## Al2Rh (space group Pmmm)
LDA results
near-Fermi-level density of states (DOS, window half-width ≈ 0.2 eV): 0.294 states/eV per atom

## In$_7$P$_2$As$_5$ (space group R3m)
PBEsol results
C44: 24.34 GPa
isotropic Poisson ratio (VRH): 0.295
empirically estimated Vickers hardness: 4.174 GPa
longitudinal sound velocity v$_l$ (polycrystalline): 4.208 km s⁻¹
transverse sound velocity v$_t$ of the polycrystalline aggregate: 2.268 km s⁻¹
Debye temperature Θ$_D$ from the average sound velocity: 250.1 K

## CsScS$_2$ (space group P6$_3$/mmc)
PBEsol results
ε(0): 15.0

## ordered Ba$_{0.5}$Sr$_{0.25}$Ca$_{0.25}$O (space group P2/m)
HSE06 results
calculated energy gap: 3.62 eV

## In$_3$As$_2$Sb (space group P6$_3$mc)
PET-OMat-S (machine-learned potential) results
mean atomic volume: 32.0 Å³/atom

## Hf$_4$ZnAlO$_2$ (space group P-6m2)
PBEsol results
remark: doubtful: it relaxed to a cell whose proportions differ from the given one's by over 8%; without LO-TO splitting
maximum zone-center phonon frequency (no LO-TO splitting): 443 cm^-1

## ordered Hf$_3$Mo$_{0.5}$W$_{0.5}$Co$_2$ (space group I4/mmm)
HSE06 results
formation energy from the elements: -0.01 eV/atom

## Sc$_4$PdAg$_3$ (space group P4/mmm)
r2SCAN results
a-axis length: 3.381 angstrom
c-axis lattice parameter: 13.57 angstrom
mass per unit volume: 6.525 g/cc
average nearest-neighbor distance: 2.916 angstrom